Calculated properties

compound, symmetry, method, volume per atom [Å³/atom]
ScTeI7, No. 12, r2SCAN+rVV10, 40.3